| compound | system | method | remark | average bond length d of OH with 2 cation neighbors on the higher-vacuum-level side [Å] | mean q_Bader of OH bound to 2 cations (face with higher E_vac) [e] |
|---|---|---|---|---|---|
| unsupported 5-cation-layer HfO2 (111) slab cleaved from the cubic Fm-3m phase | 2 H2O(ads) per side per cell, cell area 44 Å² | r2SCAN+rVV10 | not checked against measurements; the film left that phase as it relaxed, and what it became depends on the search; sensitive to the arrangement of H | 2.12 | -0.68 |